Calculations on Cs2SiSe4 (C2/m) with DFT (r2SCAN) yield a formation energy from the elements of -1.04 eV atom⁻¹.

With hybrid DFT (HSE06), we obtain for RbHgCl3 (R-3c) a calculated bandgap of 4.38 eV.